Calculated properties

According to r²SCAN+rVV10, B2H6 on the bare AlN(10-10) surface (coverage 1.08 × 10¹⁴ cm⁻², molecular state) (remark: at best metastable, as a reacted form is lower in r2SCAN+rVV10) has a shortest H-Al bond length between adsorbate and surface of 1.96 angstrom and a largest Δr(B–H) upon adsorption of 0.031 angstrom.